Calculated properties

When As2CoO7Sr (#14) is calculated with r2SCAN+U, the gap slope with pressure is 8.4 meV/GPa, the calculated gap slope with log volume is -0.50 eV, the calculated least direct gap slope with log volume is -0.50 eV, the log moment slope with log volume is -0.01 and the hydrostatic bulk modulus is 60.1 GPa. We ran DFT-r2SCAN on Fe2Ni9Zn (P4/mmm) and found that its colour CIELAB (L*) is 87, its colour CIELAB (a*) is -1, its colour CIELAB (b*) is 3 and its colour CIELAB (C*) is 4. We ran r2SCAN+rVV10 on F7PSn (#1) and found that its electron mass (at 16° from b) is 0.69 m_e, its electron mass (at 3° from a) is 2.0 m_e and its electron mass (at 16° from the normal to the ab plane) is 3.2 m_e. We ran DFT-r2SCAN on B12CaSn (#225) and found that its volume is 10.3 Å³ per atom. We ran DFT-r2SCAN on AsIn3S2 (#71) and found that its interband ε2 (0.5 eV) is 27, its interband ε2 (0.75 eV) is 23, its interband ε2 (1 eV) is 26, its interband ε2 (1.25 eV) is 13, its interband ε2 (1.5 eV) is 8.0 and its interband ε2 (2 eV) is 3.8. When O8Se2SrTl2 (#166) is calculated with DFT-r2SCAN, the hole mass (in the ab plane) is 4.8 m_e and the hole mass (along c) is 3.3 m_e. When AuGaY2 (#38) is calculated with DFT-r2SCAN, the states at the Fermi level per eV per atom of its element (Y 4d) is 0.72, the states at the Fermi level per eV per atom of its element (Au 5d) is 0.064, the states at the Fermi level per eV per atom of its element (Ga 4s) is 0.011 and the states at the Fermi level per eV per atom of its element (Ga 4p) is 0.43. We ran r2SCAN+rVV10 on Ni11Ge2Se4 (P4mm) and found that its volume is 13.6 Å³ per atom. When As4Ba3Ge2 (#15) is calculated with r2SCAN+rVV10, the mean electron effective mass is 0.47 electron masses. We ran DFT-r2SCAN on Mo2NbTa8 (#12) and found that its width of hyperbolic range is 0.00 eV and its mean interband ε2 from 800 to 2500 nm is 39. We ran DFT-r2SCAN on Pb3TeZr5 (#193) and found that its states at Fermi level with spin-orbit coupling is 0.30 per eV per atom. When Y3Ni2Rh7 (R-3m) is calculated with DFT-r2SCAN, the electrons per atom (filled shells, Y 4d) is 2.0, the band centre from the Fermi level (filled shells, Y 4d) is -2.50 eV, the electrons per atom (filled shells, Ni 3d) is 8.8, the band centre from the Fermi level (filled shells, Ni 3d) is -1.74 eV, the electrons per atom (filled shells, Rh 4d) is 8.3 and the band centre from the Fermi level (filled shells, Rh 4d) is -2.66 eV.